Within LDA, a sheet of WMoS2Te2 (Pm) (2 layers) (remark: doubtful) is found to have an electron affinity of 5.24 eV.
AlAsO4 (Cmmm) was studied in r²SCAN0, where its theoretical largest E$_{g}$ near the Fermi energy equals 5.196 eV and its theoretical occupied-unoccupied gap equals 5.196 eV.
A neutral Cd vacancy in CsCuCdSe2 (C2/m) (30-atom cell) was studied in optPBE-vdW, where its theoretical largest E$_{g}$ near the Fermi energy equals 0.952 eV and its theoretical occupied-unoccupied gap equals 0.952 eV.
Within PBEsol, α-Sn(311) surface (Fd-3m) (7.9 Å film, hydrogen-capped) is found to have a surface energy γ relative to the bulk crystal and gas-phase H$_{2}$ of 0.571 J/m^2.
MgCd3Ir4Rh4Al4 (P-43m) was studied in PET-OMat-S (machine-learned potential), where its G$_{VRH}$ equals 73.85 GPa, its polycrystalline Young's modulus (Hill) equals 194.8 GPa, its highest Γ-point phonon frequency of the simulation cell equals 338.6 cm^-1, its MgIrRhAl–CdIrRhAl mixing energy (F-43m endmembers as reference) equals -0.797 meV/atom, its Voigt-Reuss-Hill Poisson ratio ν$_{VRH}$ equals 0.319 and its longitudinal acoustic velocity (polycrystalline average) equals 4.945 km s⁻¹.
A neutral I self-interstitial in rhombohedral Ca$_{2}$AsI (R-3m) (28-atom cell) was studied in DD-r²SCANH, where its theoretical occupied-unoccupied gap equals 1.649 eV, its net spin magnetization integrated over the cell equals 1 μB and its maximum spin magnetic moment on a single atom equals 0.507 μB.
Within MACE-MPA-0 (machine-learned potential), trigonal Al$_{3}$CuTi$_{2}$ (P3m1) is found to have a C44 of 48.74 GPa and a Voigt-Reuss-Hill Poisson ratio ν$_{VRH}$ of 0.340.
Within HSE06, a neutral vacant O site (site 4 of 8) in rhombohedral ordered Mg$_{0.125}$Zn$_{0.875}$O (R3m) (48-atom cell, from the pure elements) is found to have a defect formation enthalpy ΔH$_{f}$ of 4.02 eV.
Mo on the Sc site in rhombohedral Sc$_{2}$SbTe (R-3m) (1 in 14) was studied in r²SCAN+SOC, where its density of states within about 0.4 eV of the Fermi energy equals 0.519 states/eV per atom.
A neutral N interstitial in La3PSe2 (P-3m1) (24-atom cell) was studied in r2SCAN, where its largest atomic shift in the host crystal equals 0.307 Å.
A neutral At vacancy (next to 1 Mg and 2 Sn) in a sheet of MgSnAt4 (36-atom cell, from the pure elements) was studied in rMS-RPBEl (remark: doubtful: it includes the strain energy of another functional's geometry), where its defect formation enthalpy ΔH$_{f}$ equals 2.17 eV.
Within r2SCAN, monoclinic Al$_{6}$P$_{5}$Sb(100) surface (C2) (5.9 Å film) is found to have a surface energy σ of 1.05 J/m^2.